- Sn2SbSe in P4/mmm: r2SCAN+rVV10 plasma frequency 5.29 eV, Fermi-surface rms average of vF 8.09 ×10⁵ m/s, ρ·λ 16.5 ×10⁻¹⁶ Ω m², lowest free-carrier plasma energy 5.12 eV, largest intraband plasma frequency 5.61 eV, best-axis ρλ 16.2 ×10⁻¹⁶ Ω m²
- Pt5Ge in P-1: DFT-r2SCAN plasma frequency 5.10 eV, Fermi-surface rms average of vF 4.46 ×10⁵ m/s, ρ·λ 9.48 ×10⁻¹⁶ Ω m², lowest free-carrier plasma energy 4.60 eV, largest intraband plasma frequency 5.70 eV, best-axis ρλ 8.11 ×10⁻¹⁶ Ω m²
- HfNbAg₂Ge₄ in P4mm, No. 99: DFT-r2SCAN plasma frequency 3.27 eV, Fermi-surface rms average of vF 5.30 ×10⁵ m/s, ρ·λ 26.5 ×10⁻¹⁶ Ω m², lowest free-carrier plasma energy 2.26 eV, largest intraband plasma frequency 3.67 eV, best-axis ρλ 21.2 ×10⁻¹⁶ Ω m²
- La2PdPtAu in P21/m: DFT-r2SCAN plasma frequency 3.03 eV, Fermi-surface rms average of vF 3.55 ×10⁵ m/s, ρ·λ 21.5 ×10⁻¹⁶ Ω m², lowest free-carrier plasma energy 2.42 eV, largest intraband plasma frequency 3.45 eV, best-axis ρλ 17.0 ×10⁻¹⁶ Ω m²
- Hf₂Zr₃Cu₃ in Immm, No. 71: DFT-r2SCAN plasma frequency 3.01 eV, Fermi-surface rms average of vF 2.93 ×10⁵ m/s, ρ·λ 17.4 ×10⁻¹⁶ Ω m², lowest free-carrier plasma energy 2.41 eV, largest intraband plasma frequency 3.40 eV, best-axis ρλ 14.4 ×10⁻¹⁶ Ω m²
- Ba₈Rh₂Ir in C2/m, No. 12: r2SCAN+rVV10 plasma frequency 1.63 eV, Fermi-surface rms average of vF 2.57 ×10⁵ m/s, ρ·λ 50.7 ×10⁻¹⁶ Ω m², lowest free-carrier plasma energy 1.33 eV, largest intraband plasma frequency 1.91 eV, best-axis ρλ 40.5 ×10⁻¹⁶ Ω m²
- BaIn2SnBi2 in Pmc21: r2SCAN+rVV10 plasma frequency 2.30 eV, Fermi-surface rms average of vF 4.25 ×10⁵ m/s, ρ·λ 42.3 ×10⁻¹⁶ Ω m², lowest free-carrier plasma energy 2.03 eV, largest intraband plasma frequency 2.64 eV, best-axis ρλ 31.1 ×10⁻¹⁶ Ω m²
- SrZrTaIr₂ in I4̄m2, No. 119: DFT-r2SCAN plasma frequency 3.11 eV, Fermi-surface rms average of vF 3.82 ×10⁵ m/s, ρ·λ 20.4 ×10⁻¹⁶ Ω m², lowest free-carrier plasma energy 3.05 eV, largest intraband plasma frequency 3.24 eV, best-axis ρλ 16.8 ×10⁻¹⁶ Ω m²